Simulation summary

rhombohedral Ta₃CN (space group #160), (011̄5) surface plane by GGA-PBEsol → surface energy σ 2.1 J m-2
rhombohedral Au₂Pd₁₅La₂ (space group #166), (213̄1) surface plane by r²SCAN → surface energy σ 1.4 J m-2
orthorhombic perovskite sodium tantalum oxide (space group #62), (001) surface plane by r²SCAN → surface energy σ 1.2 J m-2
orthorhombic AlMg₂Y₂LiB₁₂ (space group #62), (011) surface plane by r²SCAN → surface energy σ 2.2 J m-2
tetragonal BePt₅Rh₂TiSi (space group #107), (118) surface plane by r²SCAN → surface energy σ 2.2 J m-2
Cs6Ta5ReOCl2F32 (space group P1), (10-1) surface by r2SCAN+rVV10 → surface energy σ 0.2 J m-2
Ag3VSe4 (space group P-43m), (100) surface by r2SCAN+rVV10 (remark: may be polar) → surface energy σ 0.5 J m-2
CsTlGe2Te4 (space group P21/c), (120) surface by r2SCAN+rVV10 → surface energy σ 0.2 J m-2
orthorhombic Y₃Gd₅O₁₂ (space group #24), (011) surface plane by r²SCAN → surface energy σ 1.3 J m-2
cubic In₅Cs₃Cl₁₂ (space group #229), (411) surface plane by r2SCAN+rVV10 (remark: perhaps lowered by a distortion) → surface energy σ 0.1 J m-2
cubic GaZr₃N (space group #221), (310) surface plane by r²SCAN (remark: perhaps lowered by a distortion) → surface energy σ 1.6 J m-2
tetragonal InAgSiSe₄ (space group #82), (112) surface plane by r2SCAN+rVV10 → surface energy σ 0.6 J m-2
Ba2Sn (space group Fm-3m), (110) surface by r²SCAN → surface energy σ 0.4 J m-2
monoclinic Sn₇BaS₈ (space group #8), (010) surface plane by r2SCAN+rVV10 → surface energy σ 0.5 J m-2
tetragonal InBP₂ (space group #122), (211) surface plane by r2SCAN+rVV10 → surface energy σ 1.2 J m-2
orthorhombic RuMoB₄ (space group #59), (001) surface plane by r²SCAN → surface energy σ 3.0 J m-2
orthorhombic Mo₃Ta (space group #74), (110) surface plane by r²SCAN → surface energy σ 3.2 J m-2
monoclinic BiNaSe₂ (space group #15), (110) surface plane by r2SCAN+rVV10 → surface energy σ 0.4 J m-2
trigonal LaBa₂As₂I (space group #164), (0001) surface plane by r²SCAN (remark: may be polar) → surface energy σ 0.7 J m-2
half-Heusler yttrium palladium bismuthide (space group #216), (210) surface plane by r²SCAN → surface energy σ 1.1 J m-2
trigonal CaLi₂Si₄S₄ (space group #164), (0001) surface plane by r2SCAN+rVV10 → surface energy σ 0.3 J m-2
WO3 (space group I41md), (101) surface by r2SCAN+U → surface energy σ 0.5 J m-2
TaMo2Si6 (space group I4/mmm), (103) surface by r²SCAN → surface energy σ 2.3 J m-2
cubic CoFe₂Mn (space group #216), (100) surface plane by r²SCAN → surface energy σ 2.1 J m-2
triclinic MoCsOBr₃F₂ (space group #2), (11̄1) surface plane by r2SCAN+rVV10 (remark: perhaps lowered by a distortion) → surface energy σ 0.1 J m-2
orthorhombic VSi₂ (vanadium disilicide) (space group #22), (310) surface plane by r²SCAN → surface energy σ 2.1 J m-2
hexagonal Sc₄ZnN₃ (space group #194), (0001) surface plane by r²SCAN → surface energy σ 1.3 J m-2
YTcRu (space group Cmcm), (100) surface by r²SCAN → surface energy σ 2.0 J m-2
hexagonal Nb₃TmO₆ (space group #182), (112̄1) surface plane by r²SCAN (remark: may be polar) → surface energy σ 2.0 J m-2
cubic CaSe₂ (space group #205), (100) surface plane by r²SCAN → surface energy σ 0.4 J m-2
triclinic Sn₂CdHgCs₄ (space group #2), (111) surface plane by r2SCAN+rVV10 → surface energy σ 0.3 J m-2
monoclinic ZnFeO₅P (space group #9), (111) surface plane by r2SCAN+U (remark: perhaps lowered by a distortion) → surface energy σ 0.9 J m-2